{"compound": "film of Zr2Pd on AlAs(110)", "method": "DFT (r2SCAN)", "interface energy [J/m2]": 0.23}
{"compound": "amorphous Hf0.8Ga0.2O1.9 on GaN", "method": "r2SCAN with hybrid band edges", "remark": "a learned potential made the glass; this method failed a lab check: barrier for electrons", "conduction band offset (CBO, barrier for electrons) [eV]": 1.573}
{"compound": "TiAl(101) [P4/mmm] deposited on Y3TaO7(110) [C2221]", "method": "r2SCAN+rVV10 with HSE06 band edges", "remark": "this method failed a lab check: a barrier's change between two metals on one substrate", "φBn [eV]": 0.42, "φBp [eV]": 4.64}
{"compound": "PbZr0.5Sn0.5O3/SrSnO3 heterojunction, (001) orientation, at the in-plane lattice constant of PbZr0.5Sn0.5O3", "method": "a dielectric-dependent hybrid with spin–orbit coupling", "valence band discontinuity ΔEv (positive if higher in the first layer) [eV]": 1.246, "theoretical energy gap of the first layer [eV]": 3.577, "theoretical energy gap of the second layer [eV]": 4.048}
{"compound": "Au on AlGaN2(000-1)", "method": "r2SCAN with HSE06 band edges", "remark": "this method failed its lab check", "φBn [eV]": 3.40, "φBp [eV]": 0.79}
{"compound": "P4/nmm CuMnAs(001) on Cmce Bi2TeO6(010)", "method": "r2SCAN+rVV10", "minimum atom–atom distance between film and substrate [angstrom]": 2.00, "interface dipole potential [eV]": -1.05}
{"compound": "ZrSiSe(001) [P4/nmm]/Zn2V2O7(110) [C2/m] interface", "method": "r2SCAN+rVV10", "remark": "this method failed a lab check: work of separation", "work of separation [J/m2]": 0.29}
{"compound": "SrHg(100) [Pm-3m] deposited on ZnS(10-10) [P63mc] [4H polytype]", "method": "r2SCAN+rVV10 with HSE06 band edges", "remark": "this method failed a lab check: a barrier's change between two metals on one substrate", "φBn [eV]": 1.23, "φBp [eV]": 2.21}
{"compound": "TaC(100) [Fm-3m]/BeO2H2(001) [P212121] interface", "method": "r2SCAN+rVV10", "remark": "this method failed a lab check: work of separation", "work of separation [J/m2]": 0.86}
{"compound": "CdS(111)A [F-43m]/GaAs(111)B [F-43m] stack, coincidence cell 3", "method": "r2SCAN+rVV10", "remark": "not checked against measurements", "valence band discontinuity ΔEv (positive if higher in the film) [eV]": -1.61, "conduction band discontinuity ΔEc (positive if higher in the film) [eV]": -1.02}
{"compound": "TiW(110) [Fd-3m] [bcc (110)]/LaAlO3(110) [Pm-3m] interface", "method": "r2SCAN+rVV10", "minimum atom–atom distance between film and substrate [angstrom]": 2.10, "interface dipole potential [eV]": 1.67}
{"compound": "interface between Co(0001) and sinoite-type Si2N2O(110)", "method": "r2SCAN+rVV10", "interlayer distance at the interface [angstrom]": 1.86}